Formula  Space group  System  Method  Remark  Result
PtNiCuAl3  P4mm, No. 99  -  r2SCAN+rVV10  -  density of states within about 0.2 eV of the Fermi energy 0.295 states/eV per atom
SnGe5C2  Cmm2, No. 35  at 8 GPa  HSE06  doubtful: the cell's symmetry or starting geometry may have kept it from a lower structure  density of states within about 0.2 eV of the Fermi energy 0.163 states/eV per atom
TeSe2  Cmmm, No. 65  -  PBEsol+D3(BJ)  -  density of states within about 0.2 eV of the Fermi energy 0.660 states/eV per atom; average Fermi velocity 4.315 10⁵ m/s
Ti2RhCuAl2  P-6m2, No. 187  -  PBEsol  -  density of states within about 0.2 eV of the Fermi energy 0.775 states/eV per atom; isotropic shear modulus μ (Hill approximation) 47.18 GPa; VRH Young's modulus 127.9 GPa; elastic constant C11 263.1 GPa; elastic constant C12 124.0 GPa; elastic constant C13 95.34 GPa
MgAu4Sn  F-43m, No. 216  -  WC  -  density of states within about 0.2 eV of the Fermi energy 0.357 states/eV per atom
ZrRh2Cu  P4/mmm  -  HSE06  -  density of states within about 0.2 eV of the Fermi energy 0.432 states/eV per atom; average Fermi velocity 5.300 10⁵ m/s; isotropic shear modulus μ (Hill approximation) 88.78 GPa; VRH Young's modulus 231.6 GPa; elastic constant C11 283.5 GPa; elastic constant C12 135.7 GPa
LaPt2Ge2  I4/mmm  on the lattice of LaFe2Ge2  r2SCAN+SOC  -  density of states within about 0.2 eV of the Fermi energy 0.635 states/eV per atom
Ti2InAlC  P4/mmm, No. 123  cell parameters taken from Sc2InAlC  rMS-RPBEl  -  density of states within about 0.2 eV of the Fermi energy 0.957 states/eV per atom